crystal	symmetry	case	functional	remark	Voronoi spin population of the atom [electrons]
monoclinic zirconium(IV) oxide	No. 14	substitutional Cr on the Zr site, charge 0, spin 1, about C1 symmetry, nucleus: Cr with 6 O at 1.79 to 2.33 Å, part of the defect and with the most spin	PBEsol on HSE06 geometries	-	1.937
4H-carborundum	-	complex formed by substitutional vanadium on the Si site and an interstitial H atom, 4H polytype, charge -1, spin 1/2, on the hexagonal site of Si, about Cs symmetry, nucleus: V with 1 H at 1.66 Å and 4 C at 1.97 to 2.07 Å, part of the defect and with the most spin	PBEsol on HSE06 geometries	a mean over unlike nuclei or directions	0.862
diamond-cubic Ge	Fd-3m	vacancy of Ge next to interstitial F, at the measured lattice, charge -1, spin 1, about Cs symmetry, nucleus: Ge with 4 Ge at 2.45 to 2.47 Å, 4.17 Å from the atom with the most spin, mean of 2 alike	DD-PBE0 on HSE06 geometries	the ground state is unsure; probably depends on the cell's size	0.034
hafnium zirconate	No. 7	complex formed by substitutional Y on the Zr site and an interstitial H atom, polar orthorhombic phase, Hf and Zr in alternate (001) planes, charge -1, spin 1/2, about C1 symmetry, nucleus: Hf with 7 O at 2.04 to 2.28 Å and 1 H at 2.40 Å, 3.38 Å from the atom with the most spin	PBEsol on HSE06 geometries	this charge is never the stable one	0.036